Computed values

1. pristine Mo(110), surface Mo atom (bonded to H and 10 Mo, and to C of the adsorbate; level with the adsorbate-free surface's top heavy atom) beside reacted AlEt3 (split into C4H10Al (on Mo) and C2H5 (on Mo)), areal coverage of 0.89 per square nanometer: r²SCAN ΔSCF on r²SCAN+rVV10 geometries (remark: its lab check passed, but had no case like this; other products may be lower) Mo 3d5/2 XPS peak position on a Fermi-referenced binding-energy scale calibrated with one measured line 227.76 eV, binding energy offset of the molybdenum 3d5/2 photoemission peak from the substrate's own peak -0.14 eV, Mo 3d5/2 BE shift from the substrate line (initial-state part only) 0.01 eV, ΔBE_final(Mo 3d5/2) vs. substrate peak -0.15 eV